{"formula": "RhCu12Ga3", "sg": "#123", "xc": "r2SCAN meta-GGA", "density [g/cm³]": 9.22, "energy above competing phases [meV/atom]": 23, "cohesive energy [eV/atom]": 3.92, "states at Fermi level [per eV per atom]": 0.30}
{"formula": "Ba6Cd2As2S5", "sg": "#166", "xc": "r2SCAN meta-GGA", "computed band gap [eV]": 1.1}
{"formula": "Ba2IrCu", "sg": "#160", "xc": "optB86b-vdW", "density [g/cm³]": 6.51, "energy above competing phases [meV/atom]": 4, "states at Fermi level [per eV per atom]": 0.32}
{"formula": "Ta3Pd2S6", "sg": "#194", "xc": "r2SCAN meta-GGA", "bulk modulus [GPa]": 107}
{"formula": "Ca2MgCdAs2Te", "sg": "#160", "xc": "r2SCAN+rVV10", "computed least direct gap [eV]": 1.46}
{"formula": "Sr6Ta5O18", "sg": "#148", "xc": "r2SCAN meta-GGA", "computed band gap [eV]": 0.0}
{"formula": "omeiite (OsAs2)", "case": "(010) facet", "xc": "r2SCAN+rVV10", "surface energy [J/m²]": 1.9}
{"formula": "Pt3GaSi5", "sg": "#44", "xc": "r2SCAN meta-GGA", "bulk modulus [GPa]": 165}
{"formula": "YGe3", "sg": "#63", "xc": "r2SCAN meta-GGA", "formation energy [eV per atom]": -0.5}
{"formula": "PbGaF5", "sg": "#19", "xc": "r2SCAN meta-GGA", "energy above competing phases [meV/atom]": -1}
{"formula": "GaOF", "sg": "#59", "xc": "rev-vdW-DF2", "density [g/cm³]": 5.17, "energy above competing phases [meV/atom]": 56}
{"formula": "CdZn2Sn3N6", "sg": "#7", "xc": "r2SCAN+rVV10", "density [g/cm³]": 6.74, "energy above competing phases [meV/atom]": 36, "cohesive energy [eV/atom]": 3.73}